DFT results

PBEsol run on Ga6P3AsSb2 (space group No. 6) finished: lattice constant a = 6.983 Å, lattice constant b = 4.029 Å, lattice constant c = 9.856 Å